Computed values

With PET-OMat-S (machine-learned potential), we obtain for germanium diphosphide (GeP$_{2}$) (Pa$\bar{3}$) a formation energy from the elements of 0.06 eV atom⁻¹.
With PBEsol, we obtain for Cl5 F1 Rb3 Rh1 (Cm) a formation energy from the elements of -1.65 eV atom⁻¹.
Calculations on Ag3 Au3 In2 (C2) with r2SCAN yield a formation energy from the elements of -0.13 eV atom⁻¹.
Calculations on Heusler HfNi$_{2}$Ga with AM05 (remark: doubtful: it includes the strain energy of another functional's geometry) yield a formation energy from the elements of -0.59 eV atom⁻¹.
Calculations on Ba2 Mg3 Pt2 (C2/m) with PBEsol yield a formation energy from the elements of -0.58 eV atom⁻¹.
With PBEsol, we obtain for PtAuSn4 (P4/mmm) a formation energy from the elements of -0.31 eV atom⁻¹.
Calculations on Cu1 In6 Sb2 (P$\bar{6}$2m) with PBEsol yield a formation energy from the elements of 0.03 eV atom⁻¹.
In the lab, ZnSnAs2 (I-42d) shows a formation enthalpy of -58.6 kJ/mol. With PET-MAD-S 1.6 (machine-learned potential), we obtain for chalcopyrite zinc tin arsenide a formation energy from the elements of -0.26 eV atom⁻¹.